First-principles data

r2SCAN run on initially bare TiN(100), with N replaced by O at 5.6 per nm², recoil ejection of TiO2 from the surface, TiO2 incl. shared ligands, outward surface-normal kick, 3 Ti-N, 8 O-Ti surface bonds, Ti 0.27 Å below the top atom, 0.71 nm² cell, 0 K finished: mean length of its Ti-N bonds to the surface (before the kick) = 2.04 Å, mean length of its O-Ti bonds to the surface (before the kick) = 2.21 Å, mean Ti-O bond length within the group (before the kick) = 2.20 Å, total Bader charge of the group (before the kick) = -1.18 e, Bader charge of the kicked Ti (before the kick) = 1.68 e, mean Bader charge of the N bonded to it (before the kick) = -1.77 e